PBEsol on HSE06 geometries gives a Nb–C defect pair (NbHf–CO) in monoclinic HfO$_{2}$ (charge +2, spin 1/2, on the O site with 3 Hf at a mean 2.08 Å, about C1 symmetry, nucleus: Nb with 6 O at 1.99 to 2.19 Å and 1 C at 2.02 Å, part of the defect, 2.02 Å from the atom with the most spin) (remark: transition-metal guests' couplings missed their lab check; much of the isotropic part may be the PAW potential's error; the PAW potential put a test molecule's isotropic part far off; the orbital term is left out, and may be large) an isotropic part of the ⁹³Nb hyperfine tensor of 20.2 MHz. r2SCAN on HSE06 geometries predicts that a Nb–Cl defect pair (NbZr–ClO) in monoclinic ZrO$_{2}$ (charge -1, spin 1/2, on the O site with 3 Zr at a mean 2.09 Å, about C1 symmetry, nucleus: Nb with 6 O at 2.12 to 2.34 Å and 1 Cl at 2.39 Å, part of the defect and with the most spin) (remark: transition-metal guests' couplings missed their lab check; much of the isotropic part may be the PAW potential's error; the PAW potential put a test molecule's isotropic part far off; the orbital term is left out, and may be large; in a test radical the isotropic part was over 25% off the all-electron value) has an isotropic part of the ⁹³Nb hyperfine tensor of -307 MHz.